Computed values

crystal	symmetry	method	calculated VBM–CBM gap [eV]
hexagonal La₃IrSn₃Ge₂	P6̄2m, no. 189	r²SCAN	0.00